Mg4Rh3Au (R-3m) by r2SCAN => spectral width of the hyperbolic regime 0.00 eV, mean ε2 over 800–2500 nm (interband only, no Drude term) 25